According to r²SCAN+rVV10 with HSE06 band edges, a film of trigonal Mg3Sb2(0001) on cubic ScN(100) has a valence offset (film less substrate) of 1.12 eV and a conduction offset (film less substrate) of 0.72 eV.